First-principles data

Q: What does TPSS give for TiZr2HfSi4 [No. 25] (remark: doubtful: it includes the strain energy of another functional's geometry)?
A: The formation energy is -0.57 eV per atom.

Task: estimate the PBEsol result for CoCu2Al [No. 160].
Answer: net magnetic moment 0.24 μB per atom

Q: What does r2SCAN give for In4Ga2Sb3As3 [Cm] (remark: doubtful: the step to a band edge, which was taken from another method's bands, may not hold here)?
A: The calculated band gap is 0.00 eV.

Q: What does PBEsol give for La2AgInSb4 [No. 115]?
A: The volume is 27.0 Å³ per atom.

Task: estimate the HSE06@PBE result for MgZnSe2 [R3m] (+1% uniaxial strain along [11-20]).
Answer: calculated smallest direct gap 2.593 eV

Task: estimate the optB88-vdW result for B1 HfN (remark: without LO-TO splitting).
Answer: highest zone-center phonon frequency 494 cm⁻¹

Task: estimate the MACE-MPA-0+D3(BJ) (machine-learned potential) result for WMoS2Se2 [No. 187] ((0001) biaxial strain, ε = +2.4%).
Answer: volume 20.0 Å³ per atom

Task: estimate the PET-MAD-S 1.6 (machine-learned potential) result for BaSrHf2O6 [No. 25] (under 3 GPa).
Answer: volume 14.0 Å³ per atom

Q: What does PBE give for AgZr2 [I4/mmm] (on the lattice of CuZr2)?
A: The density of states within about 0.2 eV of the Fermi level is 0.560 states/eV per atom.

Q: What does MACE-MPA-0 (machine-learned potential) give for Ga2Al4PAs5 [No. 8]?
A: The lowest optical phonon at the zone centre (negative if imaginary) is 72.65 cm⁻¹.

Q: What does PBEsol give for NbVN2 [No. 174] ((0001) biaxial strain, ε = -1.5%)?
A: The volume is 9.3 Å³ per atom.

Task: estimate the PBE+D3(BJ) result for Cd2PCl [No. 160].
Answer: bulk modulus 34 GPa